First-principles data

Crystal	Symmetry	System	Theory	Remark	Result	measured
orthorhombic O4PbSn3	Amm2	-	optB86b-vdW	doubtful: the gap is so narrow that the bands may be inverted	reciprocal of the direction-averaged inverse hole effective mass 1.683 m0	-
HfGeSi2O8	Pmmm	-	LAK	-	effective mass of electrons 0.47 m0	-
gamma-GaSe	R3m	two-dimensional crystal, 4 layers	HSE06@PBE	doubtful	electron affinity 3.8 eV	GaSe (phase not stated): electron affinity = 3.35 eV
orthorhombic AsGaInN	I212121	-	PBEsol	-	heat of formation -0.1 eV/atom	-
cubic Cu3Ni	Pm-3m	-	WC	doubtful	average vF 4.833 10⁵ m/s	-
wurtzite OZn	P63mc	neutral V_Zn center, 36-atom cell, Zn-rich	MACE-MPA-0+D3(BJ) (machine-learned potential)	-	defect formation energy 4.5 eV	-
Zn2La	Fd-3m	neutral H interstitial, 24-atom cell, Zn-rich	PET-OMat-S (machine-learned potential)	-	defect formation energy 0.1 eV	-
Bi2Sb2Se3S3	Cm	-	PBE+D3(BJ)	-	heat of formation -0.4 eV/atom	-
monoclinic Hg2Te3Zn	C2	-	PBEsol	-	calculated E_gap 0.3 eV	-
hexagonal N3NbTa2	P-62c	neutral Ta_Nb center, 36-atom cell, from the pure elements	MACE-MPA-0 (machine-learned potential)	-	defect formation energy -0.2 eV	-
Cs2FeCdC6N6	Fm-3m	neutral C-on-N antisite, 32-atom cell, from the pure elements	PET-OMat-S (machine-learned potential)	-	defect formation energy 3.7 eV	-
orthorhombic CuGaS2	Pmn21	-	r²SCAN	-	density of electronic states g(E) within roughly 0.4 eV on either side of the Fermi level 0.030 states/eV per atom	-
monoclinic C5HfNb2Ta2	Cm	neutral V_C center (site 1 of 5), 30-atom cell	r²SCAN	-	density of electronic states g(E) within roughly 0.4 eV on either side of the Fermi level 0.316 states/eV per atom	-
monoclinic Al2InN5Sc2	Cm	-	r2SCAN+D3(BJ)	doubtful: it includes the strain energy of another functional's geometry	heat of formation -1.4 eV/atom	-
β-Sn3N4	P63/m	C substituting for N (site 2 of 2), 1 in 16	PBE	doubtful: it includes the strain energy of another functional's geometry	energy of substitution 2.4 eV	-
WSeTe	P63mc	sheet, 2 layers	rVV10	doubtful	electron affinity 3.4 eV	-
orthorhombic ordered RuP0.5As0.5	Pmc21	-	PBE	-	V/N 15 Å³ per atom	-
orthorhombic Se(110) surface	Pbam	14.5 Å film	LDA	-	electron work function 5.1 eV	Se (phase not stated): work function = 5.9 eV (clean surface in vacuum)
CuPt-ordered In0.5Ga0.5As	-	neutral In_i center, 28-atom cell	LDA	-	calculated energy gap between occupied and unoccupied states 0.000 eV	-
hexagonal MoN2Ti(11-20) surface	P-6m2	7.0 Å film	RPBE	-	electron work function 3.1 eV	-
MgZnO2	P-4m2	-	PBEsol	-	ρ_calc 4.273 g/cc; ⟨dNN⟩ 1.971 angstrom; mean Zn–neighbor distance (4 nearest neighbors) 1.978 angstrom; mean Mg–neighbor distance (4 nearest neighbors) 1.968 angstrom	-
MgAg	R-3m	Zn substituting for Mg, 25% Zn	PBEsol	-	density of electronic states g(E) within roughly 0.4 eV on either side of the Fermi level 0.316 states/eV per atom	-
trigonal Al2GaN3(11-20) surface	P-3m1	4.4 Å film	PBEsol+D3	-	electron work function 4.5 eV	-
Bi4GeSe8Sn	-	two-dimensional crystal	PBE+D3(BJ)	doubtful: it includes the strain energy of another functional's geometry	heat of formation -0.3 eV/atom	-